When Zr solute in Ni$_{2}$Al$_{3}$ [P$\bar{3}$m1] (chemical potentials bounded by the elemental phases or spontaneous vacancy formation, competing compounds not considered) is calculated with PBEsol on r2SCAN geometries (remark: the same calculation in r2SCAN missed its lab check; this route is in doubt), the activation energy for Ni-vacancy-mediated diffusion at equilibrium under Ni-rich conditions, referenced to the most stable site is 6.51 eV, the equilibrium E$_{a}$ for Al-vacancy-assisted diffusion from the ground-state site, Ni-rich is 2.52 eV, the equilibrium E$_{a}$ for Ni-vacancy-assisted diffusion from the ground-state site, Al-rich is 2.38 eV and the activation energy for Al-vacancy-mediated diffusion at equilibrium under Al-rich conditions, referenced to the most stable site is 3.58 eV.
When V solute in Ni$_{3}$Si [Pm$\bar{3}$m] (chemical potentials bounded by the elemental phases or spontaneous vacancy formation, competing compounds not considered) is calculated with RPBE on r2SCAN geometries (remark: the same calculation in r2SCAN missed its lab check; this route is in doubt), the activation energy for Ni-vacancy-mediated diffusion at equilibrium under Ni-rich conditions, referenced to the most stable site is 3.54 eV and the equilibrium E$_{a}$ for Ni-vacancy-assisted diffusion from the ground-state site, Si-rich is 1.65 eV.